Relaxed structures from a DFT study of these cases:
- the sublimation Zn2(C9H18NO)2(Et)2(s) → Zn2(C9H18NO)2(Et)2(g) (C9H18NO has SMILES CC1(C)CCCC(C)(C)N1[O-]); molecular crystal, an ordered model of a disordered crystal
- the sublimation 1/2 Zn2(C9H18NO)2(Et)2(s) → ZnC11H23NO(g) (C9H18NO has SMILES CC1(C)CCCC(C)(C)N1[O-]); molecular crystal, an ordered model of a disordered crystal
- gaseous Zn2(C9H18NO)2(Et)2 in the saturated vapor over solid Zn2(C9H18NO)2(Et)2 (C9H18NO has SMILES CC1(C)CCCC(C)(C)N1[O-]); molecular crystal, an ordered model of a disordered crystal
- gaseous ZnC11H23NO in the saturated vapor over solid Zn2(C9H18NO)2(Et)2 (C9H18NO has SMILES CC1(C)CCCC(C)(C)N1[O-]); molecular crystal, an ordered model of a disordered crystal
- gaseous Zn2(C9H18NO)2(Et)2 (C9H18NO has SMILES CC1(C)CCCC(C)(C)N1[O-]); an ordered model of a disordered crystal
- gaseous ZnC11H23NO, the monomer of Zn2(C9H18NO)2(Et)2 (C9H18NO has SMILES CC1(C)CCCC(C)(C)N1[O-]); an ordered model of a disordered crystal

They can include metastable forms, forms that only their symmetry keeps from distorting, and reference structures, such as a clean host or a free molecule. Many lattices were held, and may come from another functional.

The crystal (ZnC11H23NO), relaxed in rev-vdW-DF2 with the lattice free:
{"group": "P-1", "cell": {"a": 7.934, "b": 8.086, "c": 10.764, "alpha": 68.05, "beta": 79.26, "gamma": 77.05}, "sites": [["C", "2i", 0.063, 0.2566, 0.3803], ["C", "2i", 0.1658, 0.3864, 0.1311], ["C", "2i", 0.1704, 0.5792, 0.1195], ["C", "2i", 0.2024, 0.1337, 0.7423], ["C", "2i", 0.2133, 0.2454, 0.2682], ["C", "2i", 0.2417, 0.0562, 0.2582], ["C", "2i", 0.2565, 0.0631, 0.885], ["C", "2i", 0.3117, 0.5176, 0.3962], ["C", "2i", 0.3496, 0.5921, 0.1439], ["C", "2i", 0.396, 0.5546, 0.7247], ["C", "2i", 0.4077, 0.4547, 0.279], ["H", "2i", 0.0121, 0.3955, 0.3783], ["H", "2i", 0.0355, 0.3736, 0.117], ["H", "2i", 0.0456, 0.7987, 0.6318], ["H", "2i", 0.0684, 0.6218, 0.1916], ["H", "2i", 0.0798, 0.0894, 0.744], ["H", "2i", 0.1034, 0.1749, 0.4811], ["H", "2i", 0.1296, 0.0417, 0.2184], ["H", "2i", 0.1404, 0.6743, 0.0185], ["H", "2i", 0.1503, 0.0994, 0.9577], ["H", "2i", 0.1705, 0.5585, 0.3914], ["H", "2i", 0.1743, 0.283, 0.7029], ["H", "2i", 0.2547, 0.9488, 0.3575], ["H", "2i", 0.2589, 0.3516, 0.0507], ["H", "2i", 0.2938, 0.9148, 0.9225], ["H", "2i", 0.3236, 0.612, 0.8014], ["H", "2i", 0.3341, 0.4114, 0.4944], ["H", "2i", 0.35, 0.6391, 0.6265], ["H", "2i", 0.3527, 0.7287, 0.1425], ["H", "2i", 0.3595, 0.0371, 0.1889], ["H", "2i", 0.3627, 0.6356, 0.3926], ["H", "2i", 0.3668, 0.4179, 0.7507], ["H", "2i", 0.3696, 0.1185, 0.8892], ["H", "2i", 0.4467, 0.5696, 0.0613], ["N", "2i", 0.3844, 0.2738, 0.2865], ["O", "2i", 0.4443, 0.1388, 0.4098], ["Zn", "2i", 0.37, 0.0553, 0.6096]]}

A free molecule (11 C, 23 H, 1 N, 1 O and 1 Zn atoms), relaxed in rev-vdW-DF2:
37
pbc="F F F"
H -2.276 3.842 2.471
H -2.285 2.876 0.983
H -0.761 3.173 1.833
H 1.592 -0.462 2.437
H 2.926 0.399 1.629
H 1.323 1.17 1.737
H 2.141 -2.218 -0.848
H 3.153 -1.755 0.533
H 1.565 -2.52 0.814
H -2.329 0.558 -0.566
H -2.698 -0.541 -1.92
H -2.675 -1.178 -0.256
H -0.743 -2.906 -0.643
H 0.424 -2.505 -1.934
H -1.315 -2.503 -2.285
H -3.125 1.504 2.97
H -1.61 1.802 3.821
H 1.759 0.855 -2.999
H 1.767 -0.852 -2.558
H 3.063 0.483 -0.868
H 1.656 1.539 -0.625
H -0.46 1.185 -1.959
H -0.564 -0.124 -3.156
O -0.534 -1.374 1.227
Zn -1.283 0.112 2.014
N -0.033 -0.448 0.188
C -1.831 2.958 1.983
C 1.842 0.206 1.601
C 2.114 -1.816 0.172
C -2.192 -0.47 -0.945
C -0.562 -2.265 -1.517
C -2.049 1.687 2.816
C 1.401 0.139 -2.241
C 1.96 0.505 -0.87
C -0.123 0.156 -2.184
C 1.461 -0.424 0.253
C -0.697 -0.785 -1.109

A free molecule (11 C, 23 H, 1 N, 1 O and 1 Zn atoms), relaxed in rev-vdW-DF2:
37
pbc="F F F"
H 2.824 -3.144 -2.865
H 1.181 -2.671 -2.389
H 2.51 -2.536 -1.227
H 2.524 1.247 0.851
H 2.39 0.292 2.349
H 2.284 -0.532 0.773
H -0.857 2.04 2.306
H 0.818 2.062 2.887
H 0.425 2.755 1.29
H -0.991 -0.865 -2.09
H -2.652 -0.221 -2.058
H -1.302 0.858 -2.493
H -1.641 2.544 -0.516
H -2.396 1.883 0.96
H -3.185 1.655 -0.611
H 2.271 -0.87 -3.841
H 3.595 -0.735 -2.684
H -2.039 -1.535 2.512
H -2.13 0.224 2.411
H 0.159 -0.481 3.174
H 0.312 -1.527 1.746
H -1.585 -1.72 0.088
H -3.092 -0.812 0.332
O 0.578 1.618 -0.85
Zn 1.535 0.365 -1.798
N 0.027 0.478 -0.086
C 2.244 -2.403 -2.288
C 2.018 0.39 1.318
C 0.189 1.942 1.991
C -1.599 0.022 -1.844
C -2.208 1.698 -0.105
C 2.522 -0.973 -2.773
C -1.648 -0.662 1.963
C -0.133 -0.584 2.115
C -2 -0.774 0.483
C 0.494 0.584 1.33
C -1.441 0.387 -0.36
